First-principles data

Calculations on an O atom (in C4H11O3P; bonded to P, and to Si of the surface) of reacted BuPO3H2 (bonded to the surface, from which Cl came loose) on Cl-terminated Si(100)-(2×1) (one Cl per dimer atom) (θ = 0.42 nm⁻²) with r2SCAN ΔSCF on r2SCAN+rVV10 geometries (remark: its lab check passed, but had no case like this; other products may be lower) yield a core-level O 1s binding energy (from the vacuum level of the adsorbate-free surface, calibrated to one measured line) of 538.56 eV. With r2SCAN+rVV10, we obtain for the reaction Si-Si + HCl → Si-Cl + H-Si of one molecule with one Si-Si bond in amorphous SiO_x (x = 1.5) in a supercell of composition Si44O66 (attack on Si bonded to 3 O and 1 Si at one representative 2.37 Å bond, displacing Si bonded to 2 O and 2 Si at 99°, 109° and 117° to the breaking bond) (remark: the glass is a bond-switching model; other bonds change too) a zero-point correction to the transition-state energy (relative to the free gas and the empty glass) of 0.01 eV. With r2SCAN+rVV10, we obtain for the reaction MeOH → OMe* + H* (dissociative adsorption) on uncovered GaN(10-10) surface (0.99 nm² surface cell) a length of the new H-N bond in the product of 1.03 Å and a length of the new O-Ga bond in the product of 1.84 Å. With LAK on r2SCAN geometries, we obtain for an H atom (neighbours In at 1.84 Å (which has 4 O), Zn at 1.85 Å (4 O); nearest O at 2.60 and 2.61 Å) at an O vacancy holding one H (charge 0; as H on metal; the missing O was bonded to 2 In and 1 Zn; nearest metals In at 2.1 Å, Zn at 2.5 Å, In at 2.5 Å, Zn at 2.6 Å and Zn at 3.7 Å) in low-density amorphous InGaZnO4 (4.75 g/cm³) (remark: not checked against measurements; a learned potential made the glass; this form is never the stable one in HSE06) an isotropic ¹H hyperfine coupling of 50.1 MHz, a principal ¹H hyperfine value (smallest in size) of 46.1 MHz, a principal ¹H hyperfine value (middle in size) of 46.6 MHz and a principal ¹H hyperfine value (largest in size) of 57.6 MHz.